Computed values

a-(Al2O3)0.418(TiO2)0.582
functional: r2SCAN with HSE06's shift
remark: a learned potential made the glass
computed Tauc gap: 4.22 eV
refractive index at 633 nm: 2.000

amorphous Ge50Sn15S35
functional: r2SCAN with HSE06's shift
remark: a learned potential made the glass; this method failed a lab check: Tauc gap, between like materials
computed Tauc gap: 0.641 eV

a-Hf0.65La0.19Mg0.16O1.082N0.442
functional: r2SCAN with HSE06's shift
remark: a learned potential made the glass
computed Tauc gap: 3.64 eV
refractive index at 633 nm: 2.233

a-Si19Sb15Te66 (at.%)
functional: r2SCAN with HSE06's shift
remark: a learned potential made the glass; this method failed a lab check: Tauc gap, between like materials
computed Tauc gap: 0.978 eV

a-(Al2O3)0.307(HfO2)0.379(SiO2)0.314
functional: r2SCAN with HSE06's shift
remark: a learned potential made the glass
computed Tauc gap: 6.02 eV
refractive index at 633 nm: 1.774

amorphous In67Sn21Zn12 oxide
functional: r2SCAN with HSE06's shift
remark: a learned potential made the glass
computed Tauc gap: 1.97 eV
refractive index at 633 nm: 2.136

amorphous Al39La33Hf21Si7 oxide
functional: r2SCAN with HSE06's shift
remark: a learned potential made the glass
computed Tauc gap: 5.80 eV
refractive index at 633 nm: 1.897

amorphous Si65Ba23Na12 oxide
functional: r2SCAN with HSE06's shift
remark: a learned potential made the glass
computed Tauc gap: 6.02 eV
refractive index at 633 nm: 1.566

a-Ge10Te83S7 (at.%)
functional: r2SCAN with HSE06's shift
remark: a learned potential made the glass; this method failed a lab check: Tauc gap, between like materials
computed Tauc gap: 0.632 eV

a-(ZrO2)0.484(ZnO)0.316(HfO2)0.147(Ta2O5)0.053
functional: r2SCAN with HSE06's shift
remark: a learned potential made the glass
computed Tauc gap: 4.96 eV
refractive index at 633 nm: 2.123

a-(La2O3)0.5(Al2O3)0.37(Ga2O3)0.13
functional: r2SCAN with HSE06's shift
remark: a learned potential made the glass
computed Tauc gap: 5.49 eV
refractive index at 633 nm: 1.896

amorphous Ge28Sn6Te45Se21
functional: r2SCAN with HSE06's shift
remark: a learned potential made the glass; this method failed a lab check: Tauc gap, between like materials
computed Tauc gap: 0.596 eV

a-(La2O3)0.47(SiO2)0.348(HfO2)0.136(Al2O3)0.045
functional: r2SCAN with HSE06's shift
remark: a learned potential made the glass
computed Tauc gap: 5.62 eV
refractive index at 633 nm: 1.933

a-(Al2O3)0.613(HfO2)0.194(SiO2)0.194
functional: r2SCAN with HSE06's shift
remark: a learned potential made the glass
computed Tauc gap: 6.00 eV
refractive index at 633 nm: 1.724

a-(Al2O3)0.299(ZrO2)0.39(SiO2)0.195(HfO2)0.117
functional: r2SCAN with HSE06's shift
remark: a learned potential made the glass
computed Tauc gap: 5.52 eV
refractive index at 633 nm: 1.868

a-Ge27Te14Se59 (at.%)
functional: r2SCAN with HSE06's shift
remark: a learned potential made the glass; this method failed a lab check: Tauc gap, between like materials
computed Tauc gap: 1.27 eV

a-(La2O3)0.835(ZrO2)0.165
functional: r2SCAN with HSE06's shift
remark: a learned potential made the glass
computed Tauc gap: 5.05 eV
refractive index at 633 nm: 2.089

a-(Y2O3)0.857(Al2O3)0.048(ZrO2)0.095
functional: r2SCAN with HSE06's shift
remark: a learned potential made the glass
computed Tauc gap: 5.34 eV
refractive index at 633 nm: 1.985

a-(HfO2)0.52(Ta2O5)0.18(Nb2O5)0.153(ZrO2)0.147
functional: r2SCAN with HSE06's shift
remark: a learned potential made the glass
computed Tauc gap: 4.55 eV
refractive index at 633 nm: 2.118

amorphous Sb33Ge30S37
functional: r2SCAN with HSE06's shift
remark: a learned potential made the glass; this method failed a lab check: Tauc gap, between like materials
computed Tauc gap: 0.421 eV

a-(Ta2O5)0.724(ZrO2)0.276
functional: r2SCAN with HSE06's shift
remark: a learned potential made the glass
computed Tauc gap: 4.67 eV
refractive index at 633 nm: 2.122

a-(HfO2)0.75(Ta2O5)0.15(Nb2O5)0.1
functional: r2SCAN with HSE06's shift
remark: a learned potential made the glass
computed Tauc gap: 4.48 eV
refractive index at 633 nm: 2.121

amorphous Si23Te51Se26
functional: r2SCAN with HSE06's shift
remark: a learned potential made the glass; this method failed a lab check: Tauc gap, between like materials
computed Tauc gap: 1.17 eV

a-Ge29As30Se41 (at.%)
functional: r2SCAN with HSE06's shift
remark: a learned potential made the glass; this method failed a lab check: Tauc gap, between like materials
computed Tauc gap: 1.19 eV

glassy silicon yttrium germanium oxide (Si0.74Y0.15Ge0.11O1.925)
functional: r2SCAN with HSE06's shift
remark: a learned potential made the glass
computed Tauc gap: 6.33 eV
refractive index at 633 nm: 1.559

a-(SnO2)0.61(ZrO2)0.24(SiO2)0.15
functional: r2SCAN with HSE06's shift
remark: a learned potential made the glass
computed Tauc gap: 3.29 eV
refractive index at 633 nm: 1.992

a-(B2O3)0.308(Na2O)0.231(SiO2)0.462
functional: r2SCAN with HSE06's shift
remark: a learned potential made the glass
computed Tauc gap: 6.60 eV
refractive index at 633 nm: 1.484

a-Al0.51Si0.28Zr0.14Hf0.07O0.965N0.52
functional: r2SCAN with HSE06's shift
remark: a learned potential made the glass
computed Tauc gap: 4.26 eV
refractive index at 633 nm: 1.941

a-(HfO2)0.974(Nb2O5)0.026
functional: r2SCAN with HSE06's shift
remark: a learned potential made the glass
computed Tauc gap: 4.91 eV
refractive index at 633 nm: 2.117

a-Ge45Te8Se28S19 (at.%)
functional: r2SCAN with HSE06's shift
remark: a learned potential made the glass; this method failed a lab check: Tauc gap, between like materials
computed Tauc gap: 0.963 eV

a-HfO2–TiO2 (85 mol% HfO2, 15 mol% TiO2)
functional: r2SCAN with HSE06's shift
remark: a learned potential made the glass
computed Tauc gap: 4.40 eV
refractive index at 633 nm: 2.132

a-Ag5As48Se47 (at.%)
functional: r2SCAN with HSE06's shift
remark: a learned potential made the glass; this method failed a lab check: Tauc gap, between like materials
computed Tauc gap: 1.23 eV